Calculated properties

Formula	Functional	Remark	Average bond length d_avg [Å]	Energy of formation ΔE_f [eV per atom]
melt-quenched amorphous Si23.3B11.4Ba6.1O37.9N21.3	r²SCAN+rVV10	a learned potential made the glass	1.972	-2.20
melt-quenched amorphous Si27.3Mg9.1B5O33.4N25.2	r²SCAN+rVV10	a learned potential made the glass	1.767	-2.05
melt-quenched amorphous B18.8K13.1Si7.9Al3.9O56.3	r²SCAN+rVV10	a learned potential made the glass	2.170	-2.67
melt-quenched amorphous Si28.5Ba13.2B2.2O21.3N34.8	r²SCAN+rVV10	a learned potential made the glass	2.230	-1.88